DFT results

r2SCAN+rVV10 gives InP a crystallographic density Dx of 4.75 g/cm³, an energy above the lowest-energy combination of other phases of -251 meV/atom and a cohesive energy per atom of 3.45 eV per atom. As measured, it has a density of 4.79 g/cm³ (300 K) and a cohesive energy of 158.6 kcal/mol, or 3.439 eV per atom.

HSE06, as a correction to r2SCAN+rVV10 predicts that a (110)-oriented surface of monoclinic SnO(SeO4) (No. 15) has an IP (HSE06) of 10.38 eV and a hybrid-functional (HSE06) electron affinity at the most stable facet of 6.56 eV.

r2SCAN predicts that monoclinic MgSi10B2O24 (No. 8) has a crystallographic density Dx of 1.72 g/cm³, an energy above the lowest-energy combination of other phases of 83 meV/atom and a cohesive energy per atom of 6.37 eV per atom.

r2SCAN predicts that rhombohedral Y3NiPd (No. 146) has a calculated band gap Eg of 0.00 eV.

r2SCAN predicts that the (10-11) NiAs-type AlAs surface (No. 194) has an E_surf of 0.45 J/m^2.

r2SCAN+rVV10 gives Ag6Al8S15 (F23) a magnetic moment of 0.00 μB per atom.

an optimally tuned hybrid (PBE-based, with a spin-orbit correction) gives trigonal Mg10Zn10W6ON24Te (No. 143) a calculated Eg^dir − Eg (optimally tuned hybrid) of 0.14 eV.

r2SCAN gives cubic Sr4NiFe3O12 (No. 229) a mean atomic volume of 11.1 Å³ per atom.

r2SCAN+rVV10 predicts that orthorhombic K3NbTeS3 (No. 62) has a crystallographic density Dx of 2.87 g/cm³, an energy above the lowest-energy combination of other phases of 15 meV/atom and a cohesive energy per atom of 3.99 eV per atom.

derived from HSE06, and from a hydrogen-like model (on r2SCAN's band mass), and from the study of a defect (r2SCAN, against HSE06's band edges) predicts that Ga on Si's site in Be5Al6Si5As16 (P-4) has a formation energy of ionized Ga at the VBM of -0.35 eV.

r2SCAN gives Li6Zn6SbO4(AsO4)5 (P1) an ε∞ (r2SCAN) of 2.92.

HSE06+D3 gives tetragonal Cd10TiGe4S20 (No. 82) a magnetic moment of 0.00 μB per atom.

HSE06 predicts that KCuHfSe3 (Cmcm) has a mean atomic volume of 24.4 Å³ per atom.

r2SCAN predicts that the (010) orthorhombic Zr2Mn2FeAl surface (No. 63) has a work function φ of 3.85 eV.

r2SCAN+U predicts that tetragonal Ni4O(OH)4F2 (No. 127) has a maximum atomic magnetic moment μ_max of 1.71 μ_B, a saturation magnetization of 0.00 T and an energy change from FM to the most stable non-FM ordering of -34 meV per magnetic atom.

r2SCAN predicts that monoclinic Li6Be2O5 (No. 5) has a G-modulus of 64 GPa and a modulus of elasticity of 157 GPa.